Calculated properties

crystal  symmetry  system  theory  result
LaMnSiN  P4/nmm  -  GGA-PBEsol  mL (most magnetic element) 0.025 Bohr magnetons; VRH Poisson's ratio 0.311; longitudinal sound speed in the polycrystalline material 6.059 km/s; transverse wave speed cT in a polycrystalline solid 3.175 km/s; Debye temperature from elastic wave velocities 426.6 K
Be5Fe  F-43m  antiferromagnetic order between adjacent (111) planes  GGA-PBEsol  density of states N(E) averaged over approximately EF ± 0.4 eV 0.619 states/eV per atom; largest local spin magnetic moment μ_spin 1.150 Bohr magnetons; energy relative to the ferromagnetically initialized state 41.68 meV per Fe atom